Calculations on [Fe(C2H3O2)2(H2O)4]⁰(aq) (octahedral, quintet, ligand bound by 2 carboxyl O; ligand, in any protonation state: acetate) with ωB97M-V/SMD//B3LYP-D4 with 12 explicit outer waters yield a net IAO charge on the outer-sphere waters of 0.08 e. Calculations on substitutional Pd on the Sn site in rutile tin dioxide [P4_2/mnm] (charge -1, spin 1/2, about C2h symmetry, nucleus: O with 2 Sn at 1.99 to 2.00 Å and 1 Pd at 2.19 Å, 2.19 Å from the atom with the most spin, mean of 2 alike) with DD-PBE0 on HSE06 geometries yield an isotropic hyperfine interaction with the oxygen-17 nucleus of -95.7 MHz, an A_dip(¹⁷O) (A∥ = A_iso + 2A_dip) of -19.9 MHz, an oxygen-17 quadrupole coupling constant (QCC) of 6.65 MHz and a spin density integrated over the atom's Voronoi cell of 0.124 electrons. With ωB97X-D3(BJ), we obtain for the transition state for the gas-phase ligand-exchange reaction RhF6 + Zn(C2H5)2 → Rh(C2H5)F5 + Zn(C2H5)F (quartet path, step 2 of 2) an imaginary frequency ν‡ (absolute value) of 224 cm-1, a Rh···C separation in the additional bonding contact between the reactants of 2.79 angstrom, a Mayer bond order (MBO) of the additional Rh–C bond linking the reactants of 0.15, a d(F–Zn) of the shorter extra bond linking the two reactants of 1.98 angstrom, a Mayer BO (F-Zn, shorter additional reactant–reactant bond) of 0.34 and a F···Zn separation in the longer of the additional bonds joining the reactants of 2.00 angstrom. Calculations on Si on Hf's site next to a vacancy of O in HfSiO4 [I41/amd] (in its lowest form at each charge) with r2SCAN (remark: not checked against measurements) yield a relaxation volume in charge state 0 of -8.4 Å3, a strain derivative of the formation energy in charge state 0 under tensile biaxial strain in the (001) plane of 290 meV/%, a lowest slope of formation energy vs. tensile strain among defect orientations, uniaxial stress along [100], charge 0 of 61 meV/% and a strain sensitivity of the defect formation energy under [100] uniaxial tensile stress, signed maximum over orientations (q = 0) of 214 meV/%. Calculations on a Si vacancy adjacent to an interstitial H atom in alpha-quartz silica (magnetic moment 1 μB in charge state 0 and 0 μB in charge state -1, metastable configuration in charge states 0 and -1) with DD-r²SCAN (remark: from an extrapolated curve; such barriers missed their lab check, and real ones can be far lower) yield a hole capture barrier Eb (classical, CCD, initial charge state q = -1) of 1.57 eV. Calculations on an O atom (bonded to 1 In, 1 Ga and 1 Zn; 3.78 Å from the defect) at interstitial H (charge -1; as a hydroxyl; nearest metals Ga at 2.5 Å, In at 2.7 Å, In at 2.8 Å, In at 3.0 Å and Ga at 3.0 Å) in amorphous In-Ga-Zn oxide (In:Ga:Zn = 2:3:1) with r2SCAN (remark: such values missed their lab check; a learned potential made the glass; it may ionize in a larger cell; metals trap two of the electrons, and in HSE06 such forms are almost never as stable as charge +1) yield a ¹⁷O quadrupole coupling constant (C_Q) of 5.50 MHz and an asymmetry parameter η of the electric field gradient tensor of 0.18. Calculations on Ni migration by the interstitial mechanism in cubic BAs [F-43m] (path: the lowest for long-range travel, charge 0) with PBEsol (remark: not checked against measurements) yield an E_mig of 1.04 eV, an activation volume for migration (positive when the barrier increases with pressure) of 0.7 Å3, a slope of migration energy vs. tensile biaxial strain in the (001) plane of -9 meV/%, a minimum strain derivative of the migration barrier over orientations, uniaxial stress along [110] (tensile strain positive) of -5 meV/% and a highest change in migration barrier per unit tensile strain over all orientations, uniaxial stress along [110] of -5 meV/%. Calculations on Si3H8* ⟶ SiH3SiH2SiH2* + H* at the Si-terminated (011) facet of RhSi (MnP structure type, lattice constants b < a < c) with r²SCAN+rVV10//rev-vdW-DF2 (remark: the same calculation in rev-vdW-DF2 missed its lab check; it probably has a faster way to split) yield a forward activation barrier from the adsorbed reactant of 0.01 eV and an Ea,app (from the gas-phase reactant) of -1.34 eV. With PBE0-D3(BJ)//ωB97X-D3(BJ), we obtain for the gas-phase reaction (EtCp)Rh(CO)₂ + CH3OH → Rh(CH3O)(CO)2 + EtCpH (EtCpH: 1-ethylcyclopentadiene) (remark: the same calculation in ωB97M-V missed its lab check on activation energies; the saddle lies below the separated products) a ΔH‡(298 K) relative to separated reactants on the singlet surface of 90.8 kJ/mol. Calculations on a freestanding 2.96 nm (101) film of diplatinum silicide (Pt2Si) [I4/mmm] (27 atomic layers thick, Pt surface and Si subsurface layers on each side, 0.82 Å apart before relaxation) with RPBE on rescaled r²SCAN geometries (remark: this method missed its lab check on elements' work functions) yield a Φ of 4.84 eV. With transition-state theory on r²SCAN+rVV10, we obtain for a single Mg adatom on 1L-MoSe2 (remark: this method missed its lab check on barriers) a single-path hopping rate in the most favorable direction at 25 °C of 1.1e+11 s⁻¹. With binary-encounter-Bethe (BEB) theory on G0W0 levels//ωB97X-D3(BJ), we obtain for gaseous MgCp (name: (cyclopentadienyl)magnesium) (remark: this method missed its lab check) a maximum total electron-impact ionization cross section of 15.4 Å².